Simulation summary

formula	system	functional	remark	⁶⁷Zn isotropic hf coupling [MHz]	principal value of A(⁶⁷Zn) with the smallest magnitude [MHz]	principal ⁶⁷Zn hyperfine coupling constant of intermediate magnitude [MHz]	⁶⁷Zn hyperfine tensor eigenvalue of greatest magnitude [MHz]
non-crystalline In–Ga–Zn oxide with [In]:[Ga]:[Zn] = 2:1:2	Zn atom (neighbours O at 1.91, 1.99 and 1.99 Å; H at 1.76 Å; nearest metal In at 2.93 Å; 1.76 Å from the defect) at an O vacancy with one H 3.3 Å away (charge 0; as H on metal; the missing O was bonded to 1 In, 1 Ga and 1 Zn; the metals nearest to the vacant site are In at 1.7 Å, Zn at 2.1 Å, In at 2.2 Å, Ga at 3.4 Å and In at 3.5 Å)	HSE06 on r2SCAN geometries	not checked against measurements; a learned potential made the glass; the isotropic part lacks core polarization; this form is never the stable one in HSE06	-8.0	-6.1	-7.9	-10.0
a-GaZnO (Ga:Zn = 1:2)	Zn atom (neighbours O at 2.00, 2.13 and 2.14 Å; H at 1.65 Å; nearest metal Zn at 2.81 Å; 1.65 Å from the defect) at an O vacancy holding one H (charge 0; as H on metal; the missing O was bonded to 1 Ga and 2 Zn; nearest metals Zn at 1.7 Å, Ga at 1.9 Å, Zn at 2.3 Å, Zn at 3.2 Å and Zn at 3.4 Å)	HSE06 on r2SCAN geometries	not checked against measurements; a learned potential made the glass; it may ionize in a larger cell; the isotropic part lacks core polarization; this form is never the stable one in HSE06	5.7	-1.3	4.0	14.4